Within r2SCAN meta-GGA, a (10-17)-oriented surface of rubidium europium sulfide RbEuS<sub>2</sub> in R-3m is found to have an electron work function of 3.94 eV.
A (221)-oriented surface of Zr-Ir-Pt compound ZrIr<sub>2</sub>Pt in P4/mmm was studied in r2SCAN meta-GGA, where its electron work function equals 4.49 eV.
The (110) surface of Co3O2F4 in P42/mnm was studied in r2SCAN meta-GGA, where its electron work function equals 6.50 eV.
Within r2SCAN meta-GGA, a (01-12)-oriented surface of titanium nitride Ti<sub>3</sub>N<sub>2</sub> in R-3c is found to have an electron work function of 3.11 eV.
A (21-30)-oriented surface of Fe-Cu-Ga compound FeCuGa in P6<sub>3</sub>/mmc was studied in r2SCAN meta-GGA, where its electron work function equals 4.74 eV.
the (331) D03 Ta<sub>3</sub>W surface in Fm-3m was studied in r2SCAN meta-GGA, where its electron work function equals 4.32 eV.
the (130) ScAsS surface in Cmcm was studied in r2SCAN meta-GGA, where its electron work function equals 4.85 eV.
A (100)-oriented surface of lead palladium selenide PbPdSe in P2<sub>1</sub>3 was studied in r2SCAN meta-GGA, where its electron work function equals 4.54 eV.